We ran r2SCAN on the (210) tetragonal pentamolybdenum trisilicide surface [I4/mcm] and found that its surface energy is 2.61 J/m^2.
We ran r2SCAN on cubic V<sub>6</sub>CoGe [Pm-3] and found that its magnetic moment per atom is 0.00 Bohr magnetons per atom.
When Mg3Al4Mo(HPO4)4(PO4)4·8H2O [P1] is calculated with PBE0 (remark: the magnetic order is undecided), the magnetic moment per atom is 0.05 Bohr magnetons per atom.
When zircon-type scandium arsenate is calculated with HSE06 with spin-orbit coupling where it matters, over all directions, the electron effective mass m* is 0.56 m₀.
We ran DD-r2SCANH on orthorhombic C<sub>4</sub>N<sub>6</sub> [Cmce] and found that its computed band gap is 4.96 eV.
We ran HSE06 on tetragonal Hg<sub>2</sub>GeSiP<sub>4</sub> [I-4] and found that its computed minimum direct band gap is 1.50 eV and its computed band gap with SOC is 1.49 eV.
We ran r2SCAN on tetragonal Ti<sub>2</sub>As [I4/mmm] and found that its enthalpy of formation is -0.93 eV atom⁻¹.
We ran the study of doping limits (r2SCAN, against HSE06's band edges) on orthorhombic silver metagermanate (Ag<sub>2</sub>GeO<sub>3</sub>) [P2<sub>1</sub>2<sub>1</sub>2<sub>1</sub>] and found that its depth of the n-type pinning level below the bottom of the conduction band is -0.403 eV and its E<sub>pin</sub>(p-type) − E<sub>VBM</sub> is -0.37 eV.
When trigonal Ir<sub>2</sub>Pd [P-3m1] is calculated with r2SCAN, the magnetic moment per atom is 0.00 Bohr magnetons per atom.
We ran the study of a defect (r2SCAN, along one configuration coordinate) on cadmium-site copper in tetragonal MgCdSi<sub>2</sub>P<sub>4</sub> [I-4] and found that its defect emission linewidth (FWHM) at room temperature is 0.19 eV.
We ran r2SCAN, against HSE06's band edges on P on O's site in Sc2O3 [R-3c] and found that its defect luminescence band maximum is 2.54 eV and its classical capture barrier is 2.08 eV.
We ran r2SCAN on the (111) orthorhombic BaPbBi<sub>4</sub>Nb<sub>4</sub>O<sub>18</sub> surface [Amm2] and found that its surface energy is 0.77 J/m^2.
When Sc2Co5GaB2 [P4/mbm] is calculated with r2SCAN, the atomic volume is 11.1 A^3/atom.
When RhCu4 [R-3m] is calculated with r2SCAN, the area-averaged γ of the equilibrium crystal shape (ECS) is 1.734 J/m^2, the flatness of the Wulff construction is 1, the degree of elongation of the equilibrium particle shape is 1, the equilibrium crystal shape (ECS) sphericity Ψ is 0.94 and the formation energy of a 5 nm nanoparticle is 0.195 eV atom⁻¹.
We ran r2SCAN on tetragonal Ag<sub>2</sub>MgSiS<sub>4</sub> [I-42m] (remark: no self-trapped carrier was found) and found that its hole self-trapping energy is 0.00 eV.
We ran r2SCAN on NaRh2O4 [Pnma] (remark: the magnetic order is undecided) and found that its max. atomic moment is 0.27 μ_B, its net magnetization is 0.16 T, its Fermi-level spin polarization magnitude is 46 % and its ferromagnetic stabilization energy relative to the lowest competing magnetic order is 2 meV per magnetic atom.